First-principles data

* SiGeN2O [P21, monoclinic]: HSE06+BSE index of refraction n at a wavelength of 589 nm accounting for electron-hole attraction 1.999